Calculated properties

formula  symmetry  system  theory  remark  result
ordered Hf0.5Zr0.5O2  Pc  rhodium on the hafnium site, ordered alloy, lowest-energy configuration for each charge state  HSE  not checked against measurements  defect relaxation volume in charge state -1 at E_F = E_VBM 1.2 Å3; relaxation volume in charge state -1 with the Fermi level at the conduction band minimum -0.6 Å3; strain derivative of the defect formation energy, dE_f/dε, for biaxial tension in the (001) plane, q = -1, E_F at the VBM -3 meV/%; strain coefficient of the formation energy for uniaxial stress along [100], tension positive, charge state q = -1, E_F = VBM 0 meV/%
amorphous TiO2 with 4.1×10¹⁴ OH/cm²  -  reaction C5H13O2Si* + H* → C3H8 + C2H6O2Si* at a full inhibitor layer of trimethoxy(propyl)silane (bound by Si(nPr)(OMe)3 + H* → SiC5H13O2* + CH4O; 2.0 per nm²), surface cell area 1.46 nm²  transition-state theory on HSE06-D3(BJ)//r²SCAN+rVV10  r2SCAN+rVV10 missed its lab check on layers' densities and losses; a higher saddle may lie on the way; one patch of a glass that a learned potential made; other bonds change too  Arrhenius parameter E_a for the forward rate constant at 250 °C 1.95 eV; decadic logarithm of the rate constant for the forward step in s⁻¹ at 250 °C -5.4; base-10 logarithm of the reverse rate coefficient in s⁻¹ at 250 °C -6.9
alpha-Al2O3  -  tantalum on the aluminum site  r²SCAN  the spin is unsure  on-site magnetic moment of Ta in the 0 charge state, integrated over the PAW sphere 1.42 μB; on-site magnetic moment of Ta in the -1 charge state, integrated over the PAW sphere 1.99 μB; on-site magnetic moment of Ta in the -2 charge state, integrated over the PAW sphere 1.33 μB
amorphous GaZnO_x (Ga/Zn = 1/1)  -  Zn atom (neighbours O at 1.93, 1.97, 1.97 and 2.18 Å; nearest metal Ga at 2.92 Å; 3.25 Å from the defect) at an O vacancy (charge +1; the missing O was bonded to 2 Ga and 1 Zn; nearest metals Zn at 1.9 Å, Ga at 2.1 Å, Ga at 2.3 Å, Ga at 3.2 Å and Zn at 3.2 Å)  r²SCAN  a learned potential made the glass; it may ionize in a larger cell; this form is never the stable one in HSE06  N_s↑ − N_s↓ in the atom's PAW sphere 0.007 electrons; n_p↑ − n_p↓ within the atomic PAW sphere 0.004 electrons; d contribution to the atomic spin moment inside the PAW sphere 0.003 electrons
amorphous SiO2 with 4.1 OH per nm²  -  bis(ethylcyclopentadienyl)ruthenium adsorbed on a full inhibitor layer of methanesulfonic acid (bound by MeSO3H + OH* → CH3SO3* + H2O; 3.4 per nm²), less one molecule per cell,, 1.45 nm² cell  transition-state theory on rev-vdW-DF2//r²SCAN+rVV10  not checked against measurements; one patch of a glass that a learned potential made; the slab has a lower form; with estimated vibrations  k_B T² d ln k_des/dT for molecular desorption at 250 °C 0.68 eV; log10 of the rate constant for non-dissociative desorption in s⁻¹ at 150 °C 10.2; log10 of the rate constant for non-dissociative desorption in s⁻¹ at 250 °C 11.7; log10 of the rate constant for non-dissociative desorption in s⁻¹ at 350 °C 12.8
loss of one H atom from adsorbed CH2NCH to the Cu(111) surface, leaving CH2NC* and H*  -  -  optB88-vdW//rev-vdW-DF2  not checked against measurements  ΔE_rxn (species adsorbed separately) 0.10 eV
Al-substituted (Ni site) asymmetric 52.2° Σ75 (3 -4 0)/(2 -11 10) boundary in NiAl (CsCl type)  -  most favorable arrangement found at an antisite density of 1.63 nm⁻²  r²SCAN + Landauer transport  this method missed its lab check on pure metals' clean boundaries; a lower structure may exist; may not be converged  area-specific resistance 0.717 fΩ m²; average probability that an electron coming from the (3 -4 0) grain is reflected 42.2 %; average probability that an electron coming from the (2 -11 10) grain is reflected 42.8 %; Landauer G/A 0.5925 ×10¹⁵ S/m²
Zn dopant at the coincident-lattice interphase boundary between Ru(0001) and body-centred cubic Ta(110)  -  areal solute density 1/0.76 nm⁻², commensurate 6:5 surface cells, θ = 19.5°, ε(Ta) = 0.2%, -1.8%  RPBE  the same calculation in r2SCAN missed its lab check; an idealized interface, with no sites tried inside the Ta; the conductor would break within itself first  change in Griffith work of interfacial separation per solute atom (Rice-Wang, negative if embrittling), solute on the tantalum fracture surface -0.63 eV
tetragonal perovskite TiBaO3  -  chromium interstitial  r²SCAN with HSE06 band edges  the perfect host is probably unstable at 0 K; a lower state may be missing  zero-phonon line energy E_ZPL for capture of an electron by the defect with charge +3 1.75 eV; Franck–Condon shift for electron capture at charge +3 0.89 eV; ⟨ħω⟩ (e⁻ capture, initial q = +3) 76 meV; Huang–Rhys factor S (lower bound, electron capture, q = +3) 11.7; classical activation energy for non-radiative electron capture by a centre of charge +3 0.21 eV; luminescence band width at room temperature for capture of an electron by the defect with charge +3 0.64 eV
gas-phase protonolysis TS for TaCl5 + CH3CH(CH3)OH → Ta(CH3CH(CH3)O)Cl4 + HCl  -  reaction path with spin multiplicity 1  ωB97X-D3(BJ)  -  magnitude of the imaginary wavenumber 694 cm⁻¹; Σq_Hirshfeld (atoms of reactant 1) -0.07 e
Si(111) capped by a monolayer of Br, one on each topmost Si  -  etch step (*Si)3SiBr + Br2(g) → (*Si)2SiBr2 + *SiBr (Br2 breaking the Si-Si back bond), 1.15 nm² supercell  RPBE//r²SCAN+rVV10  not checked against measurements; an adsorbed atom ends beneath the surface  reaction energy from the separated reactants to the product, at the best site found 4.31 eV
amorphous HfO2 with 6.7×10¹⁴ OH/cm²  -  reaction C4H10N* + H* → BuNH2 at a full inhibitor layer of butylamine (bound by BuNH2 + OH* → C4H10N* + H2O; 4.2 per nm²), surface cell area 1.19 nm²  optB88-vdW//r²SCAN+rVV10  r2SCAN+rVV10 missed its lab check on layers' densities and losses; one patch of a glass that a learned potential made  E_a 0.70 eV; ΔE_r (products adsorbed on the surface) 0.10 eV; ΔE_rxn to the separated products 1.15 eV; byproduct desorption energy, E_des 1.05 eV
Co + Hf system (two neutral atoms in free space)  -  lowest unrestricted SCF solution located  scalar-relativistic r²SCAN  -  ⟨S²⟩ at 0.7 Å 3.75; ⟨S²⟩ at 0.8 Å 0.96; ⟨S²⟩ at 0.9 Å 0.86; ⟨S²⟩ at 1 Å 0.88; ⟨S²⟩ at 1.1 Å 0.92; ⟨S²⟩ at 1.2 Å 0.94
wurtzite ZnO  P63mc  N on O's site, charge +1, spin 1, about C1 symmetry, nucleus: Zn with 3 O at 1.93 to 1.96 Å and 1 N at 2.01 Å, 2.01 Å from the atom with the most spin, mean of 2 alike  DD-PBE0 on HSE06 geometries  this charge is never the stable one; the isotropic part lacks core polarization  isotropic hyperfine coupling constant of ⁶⁷Zn -18.0 MHz; ⁶⁷Zn anisotropic hyperfine constant b (A∥ = a + 2b) 2.40 MHz
zinc-blende GaAs  F-43m  vacancy of As next to a vacancy of Ga, charge +1, spin 1/2, about Cs symmetry, nucleus: Ga with 4 As at 2.41 to 2.51 Å, 4.6 Å from the atom with the most spin, mean of 2 alike  HSE  sensitive to the k-mesh; rough, as it's sensitive to the k-mesh; the isotropic part lacks core polarization  gallium-69 contact hyperfine constant -17.0 MHz; ⁶⁹Ga anisotropic hyperfine parameter b (A∥ = a + 2b) -0.41 MHz
Al on Ga's site with added F near the interface of amorphous SiO2 on amorphous InGaZnO4 (model 2)  -  within non-crystalline InGaZnO4, 6.4 Å from interface no. 1  r²SCAN  one site in one model; includes a wider rearrangement of the stack; its depth differs with its charge; not checked against measurements  F binding energy with E_F at the valence band edge of a-InGaZnO4 (free-atom reference, positive = bound) 2.75 eV